DFT results

crystal; symmetry; system; theory; remark; result; experimental value
Ta2W2CN3; Cmm2; Hf substituting for W, 1 in 8; DFT (LDA); doubtful; substitution energy E_sub -2.86 eV; -
ZrGe2 (zirconium germanide); Cmcm; (010) face, 22.3 Å thick layer; DFT-PBE; -; calculated band gap Eg 0.00 eV; bulk ZrGe2 (oC12 (ZrSi2), Cmcm): band gap 0 eV (a metal, no gap)
Sb4SeTe5; C2/m; sheet, 1 layer; HSEsol; -; EA 4.37 eV; -
MnP-type NiSi; -; (100) face, 10.2 Å thick layer; revPBE; -; DOS near EF (about ±0.2 eV) 0.412 states/eV per atom; -
intermetallic MgYAg; P31m; -; DFT (r2SCAN); -; "a-axis length 7.706 Å; lattice parameter c 4.106 Å"; -
Cd2ZnCl6 (cadmium zinc chloride); C2/m; sheet, layer count 2; PBE+D3(BJ); -; "average nearest-neighbor distance ⟨dNN⟩ 2.551 Å; height difference Δz between the highest and lowest atoms 8.847 Å; average interlayer distance d 5.887 Å"; -
InAl2N3 (indium aluminum nitride); P3m1; Ge incorporated on the Al sublattice (site 3 of 4), 1/12 substitution; DFT (r2SCAN); -; "calculated largest energy gap near the Fermi level 0.323 eV; calculated E_gap (HOMO-LUMO) 0.000 eV"; -
VCoSi (vanadium cobalt silicide); F-43m; -; PET-OMat-S (machine-learned potential); -; "Hill-averaged shear modulus GH 95.86 GPa; VRH Young's modulus 246.2 GPa; c11 315.4 GPa; c12 127.7 GPa; c44 97.22 GPa; Poisson's ratio (Hill) 0.284"; -
TiTaCN; R3m; (11-20) face, 9.2 Å thick layer; DFT (r2SCAN); doubtful; DOS near EF (about ±0.2 eV) 0.288 states/eV per atom; -
ordered Ge0.125Si0.875; P3m1; neutral interstitial Xe atom, Ge-rich limit, 32-atom supercell; DFT (r2SCAN); -; defect formation energy 8.42 eV; -
NbMoSe4 (niobium molybdenum selenide); P-6m2; W incorporated on the Mo sublattice, 1/4 substitution; optB88-vdW; doubtful: it includes the strain energy of another functional's geometry; substitution energy E_sub 0.45 eV; -
ScInAl2O6 (scandium indium aluminum oxide); Cm; -; AM05; -; ΔE_mix vs. C2/m InAlO3 and C2/m ScAlO3 6.409 meV atom⁻¹; -
CdO; P42/mnm; (001) surface, 7.2 Å film; PBEsol+D3; -; EA 4.95 eV; -
Mg4P2Se; P4/mmm; neutral Se self-interstitial, supercell of 28 atoms; DFT-PBE; -; largest host-atom relaxation distance 0.094 Å; -
ordered Si0.5Sn0.5; P63mc; -; HSE06@PBE; -; calculated smallest direct gap 0.626 eV; -
rutile VO2; P42/mnm; (001) surface, 7.0 Å film; DFT-PBEsol; -; WF 4.71 eV; VO2 (P21/c): work function 4.81 eV